First-principles data

Within r2SCAN meta-GGA, the (10-14) BaZr(BO3)2 surface [R-3c] (O termination above B, O, O and BaZr) is found to have an O surface-atom displacement along the outward normal, referenced to the slab center of -1.90 Å. the (001) Y(SeO3)F surface [P2_1/m] (YF termination above 2 O) was studied in r2SCAN meta-GGA, where its F surface-atom displacement along the outward normal, referenced to the slab center equals 0.31 Å and its Y surface-atom displacement along the outward normal, referenced to the slab center equals -0.17 Å. Within r2SCAN meta-GGA, the (100) TaW3 surface [Fm-3m] (half a layer of TaW termination above 2 W) is found to have a Ta surface-atom displacement along the outward normal, referenced to the slab center of -0.22 Å and a W surface-atom displacement along the outward normal, referenced to the slab center of -0.30 Å. Within r2SCAN meta-GGA, the (010) Ca2Al3Si4 surface [Cmc2_1] (Al termination above 2 Si) is found to have an Al surface-atom displacement along the outward normal, referenced to the slab center of -0.26 Å. The (001) surface of LaFe2Si2 [I4/mmm] (ending in half a plane of La over Si) was studied in r2SCAN meta-GGA, where its La surface-atom displacement along the outward normal, referenced to the slab center equals -0.29 Å. Within r2SCAN meta-GGA, the (110) LaGaOSe2 surface [Pca2_1] (LaSe termination above Ga) is found to have a Se surface-atom displacement along the outward normal, referenced to the slab center of 0.46 Å and a La surface-atom displacement along the outward normal, referenced to the slab center of -0.53 Å. The (010) surface of SiNF [Pmn21] (ending in F over Si) was studied in r2SCAN+rVV10, where its F surface-atom displacement along the outward normal, referenced to the slab center equals 0.02 Å. The (011) surface of BaCuO2(O2) [P-1] (BaO termination above O) was studied in r2SCAN meta-GGA, where its Ba surface-atom displacement along the outward normal, referenced to the slab center equals -0.14 Å and its O surface-atom displacement along the outward normal, referenced to the slab center equals 0.25 Å.